ZnSiN₂ (zinc silicon nitride) in R3m | PET-OMAD-S+D3(BJ) (machine-learned potential) | volume per atom 10 A^3/atom